First-principles data

When Ca$_{Ag}$ (site 4 of 4) in monoclinic Ag$_{4}$HgGe$_{2}$S$_{7}$ (space group Cc) (1 in 8) is calculated with r2SCAN+D3(BJ)-ATM (remark: doubtful: it includes the strain energy of another functional's geometry), the substitution energy is -2.89 eV.

We ran PBEsol on Zn$_{Au}$ (next to 9 Au and 3 Cu) in hexagonal Au$_{5}$Cu (space group P-62m) (1 in 30) (remark: doubtful) and found that its substitution energy is -0.65 eV.

When Bi$_{Sn}$ in kesterite BeCu$_{2}$SnSe$_{4}$ (1 in 4) is calculated with SG4, the substitution energy is 1.01 eV.

When W substituting for Zr in Hf3Zr2CN4 (space group C2/m) (1 in 6) is calculated with r2SCAN, the substitution energy is 3.08 eV.

We ran HSE06 on Co substituting for Ni (14-fold site) in Ni2Ge (space group P63/mmc) (1 in 24) and found that its substitution energy is 1.11 eV.

We ran MACE-MPA-0 (machine-learned potential) on Pb$_{Sn}$ in A15 Mo$_{3}$Sn (space group Pm-3n) (1 in 8) and found that its substitution energy is 1.51 eV.

We ran PET-MAD-S 1.6 (machine-learned potential) on Hg$_{Cd}$ (site 2 of 2) in tetragonal ordered Cd$_{0.75}$Zn$_{0.25}$S (space group P-4m2) (1 in 12) and found that its substitution energy is 1.23 eV.

When Na$_{Ti}$ in C15 TiCo$_{2}$ (space group Fd-3m) (1 in 8) is calculated with SevenNet-l3i5 (machine-learned potential), the substitution energy is 2.34 eV.